tetragonal NiRh2IrAl4 (space group P4/mmm); r2SCAN meta-GGA; magnetic moment per atom: 0.0 μB per atom
Rb3Eu2H7 (space group I4/mmm); DFT (PBE); magnetic moment per atom: 1.2 μB per atom